{"formula": "Al", "case": "substitutional molybdenum (MoAl)", "xc": "GGA-PBEsol", "remark": "this method missed its lab check", "isotropic elastic dipole (positive for lattice expansion) [eV]": -2.6}
{"formula": "titanium nitride (TiN)", "case": "tantalum on the titanium site (TaTi)", "xc": "RPBE", "remark": "not checked against measurements", "isotropic elastic dipole (positive for lattice expansion) [eV]": 4.6}
{"formula": "zinc-blende SiGe", "sg": "F-43m", "case": "N on Si's site, an ordered alloy, in its lowest form at each charge", "xc": "HSE06 hybrid DFT", "remark": "not checked against measurements", "diagonal component of the isotropic elastic dipole tensor, P11 = P22 = P33 (charge state +1, EF at VBM, positive for lattice expansion) [eV]": -11.5}
{"formula": "B2 RuAl", "sg": "Pm-3m, no. 221", "case": "cobalt on the ruthenium site (CoRu)", "xc": "GGA-PBEsol", "remark": "not checked against measurements", "isotropic elastic dipole (positive for lattice expansion) [eV]": -4.4}
{"formula": "B1 TiC", "case": "cadmium on the titanium site (CdTi)", "xc": "GGA-PBEsol", "remark": "not checked against measurements", "isotropic elastic dipole (positive for lattice expansion) [eV]": 11.0}
{"formula": "fluorite-type NiSi2", "case": "silicon antisite on the nickel site (SiNi)", "xc": "RPBE", "remark": "not checked against measurements", "isotropic elastic dipole (positive for lattice expansion) [eV]": 8.0}
{"formula": "cubic ZrN", "case": "indium on the zirconium site (InZr)", "xc": "GGA-PBEsol", "remark": "not checked against measurements", "isotropic elastic dipole (positive for lattice expansion) [eV]": 3.3}
{"formula": "Mo", "case": "substitutional tin (SnMo)", "xc": "GGA-PBEsol", "remark": "this method missed its lab check", "isotropic elastic dipole (positive for lattice expansion) [eV]": 6.6}
{"formula": "Rh", "case": "boron at an interstitial site (B_i), in the lowest form on its migration path", "xc": "r2SCAN meta-GGA", "remark": "the same calculation in PBEsol missed its lab check", "isotropic elastic dipole (positive for lattice expansion) [eV]": 15.3}
{"formula": "Si", "case": "substitutional technetium (TcSi), in its lowest form at each charge", "xc": "HSE06 hybrid DFT", "diagonal component of the isotropic elastic dipole tensor, P11 = P22 = P33 (charge state +1, EF at VBM, positive for lattice expansion) [eV]": 1.9}
{"formula": "C", "sg": "Fd-3m, no. 227", "case": "substitutional osmium (OsC), in its lowest form at each charge", "xc": "HSE06 hybrid DFT", "diagonal component of the isotropic elastic dipole tensor, P11 = P22 = P33 (charge state 0, positive for lattice expansion) [eV]": 40.0}
{"formula": "fcc Co", "case": "substitutional magnesium (MgCo)", "xc": "GGA-PBEsol", "remark": "the same calculation in RPBE missed its lab check", "isotropic elastic dipole (positive for lattice expansion) [eV]": 7.1}
{"formula": "B2 NiAl", "case": "copper on the nickel site (CuNi)", "xc": "GGA-PBEsol", "remark": "not checked against measurements", "isotropic elastic dipole (positive for lattice expansion) [eV]": 2.1}
{"formula": "Cu", "case": "substitutional manganese (MnCu)", "xc": "GGA-PBEsol", "remark": "this method missed its lab check", "isotropic elastic dipole (positive for lattice expansion) [eV]": 2.3}
{"formula": "Ir", "case": "substitutional indium (InIr)", "xc": "RPBE", "remark": "the same calculation in PBEsol missed its lab check", "isotropic elastic dipole (positive for lattice expansion) [eV]": 10.7}
{"formula": "3C-SiC", "sg": "F-43m, no. 216", "case": "aluminum on the silicon site (AlSi), in its lowest form at each charge", "xc": "r2SCAN meta-GGA", "remark": "not checked against measurements", "diagonal component of the isotropic elastic dipole tensor, P11 = P22 = P33 (charge state -1, EF at VBM, positive for lattice expansion) [eV]": 5.3}
{"formula": "L12 Al3Sc", "case": "iron on the scandium site (FeSc)", "xc": "GGA-PBEsol", "remark": "not checked against measurements", "isotropic elastic dipole (positive for lattice expansion) [eV]": -5.5}
{"formula": "indium phosphide (InP)", "case": "phosphorus antisite on the indium site (PIn), in its lowest form at each charge", "xc": "HSE06 hybrid DFT", "diagonal component of the isotropic elastic dipole tensor, P11 = P22 = P33 (charge state +2, EF at VBM, positive for lattice expansion) [eV]": -5.5}
{"formula": "zinc-blende GaAs", "sg": "F-43m", "case": "Sn on Ga's site, in its lowest form at each charge", "xc": "r2SCAN meta-GGA", "diagonal component of the isotropic elastic dipole tensor, P11 = P22 = P33 (charge state +1, EF at VBM, positive for lattice expansion) [eV]": 5.8}
{"formula": "Ge", "case": "substitutional tungsten (WGe), in its lowest form at each charge", "xc": "DD-r²SCAN", "diagonal component of the isotropic elastic dipole tensor, P11 = P22 = P33 (charge state 0, positive for lattice expansion) [eV]": 2.3}
{"formula": "MgO", "sg": "Fm-3m", "case": "Li on Mg's site, in its lowest form at each charge", "xc": "HSEsol", "remark": "not checked against measurements", "diagonal component of the isotropic elastic dipole tensor, P11 = P22 = P33 (charge state -1, EF at VBM, positive for lattice expansion) [eV]": 0.2}
{"formula": "Ni", "case": "substitutional scandium (ScNi)", "xc": "GGA-PBEsol", "remark": "the same calculation in RPBE missed its lab check", "isotropic elastic dipole (positive for lattice expansion) [eV]": 9.9}
{"formula": "fluorite-type CoSi2", "case": "antimony on the cobalt site (SbCo)", "xc": "GGA-PBEsol", "remark": "not checked against measurements", "isotropic elastic dipole (positive for lattice expansion) [eV]": 25.1}
{"formula": "W", "sg": "Im-3m", "case": "Pd on W's site", "xc": "GGA-PBEsol", "remark": "this method missed its lab check", "isotropic elastic dipole (positive for lattice expansion) [eV]": -1.3}
{"formula": "Ag", "case": "substitutional molybdenum (MoAg)", "xc": "r2SCAN meta-GGA", "remark": "the same calculation in PBEsol missed its lab check", "isotropic elastic dipole (positive for lattice expansion) [eV]": 1.1}
{"formula": "zinc-blende GaP", "sg": "F-43m", "case": "interstitial Na, in the lowest form on its migration path", "xc": "GGA-PBEsol", "remark": "a rival form or path lies close; not checked against measurements", "diagonal component of the isotropic elastic dipole tensor, P11 = P22 = P33 (charge state +1, EF at VBM, positive for lattice expansion) [eV]": 8.4}
{"formula": "rock-salt TaC", "sg": "Fm-3m", "case": "vacancy of C", "xc": "GGA-PBEsol", "remark": "not checked against measurements", "isotropic elastic dipole (positive for lattice expansion) [eV]": -3.2}
{"formula": "Au", "sg": "Fm-3m", "case": "Y on Au's site", "xc": "GGA-PBEsol", "remark": "this method missed its lab check", "isotropic elastic dipole (positive for lattice expansion) [eV]": 8.5}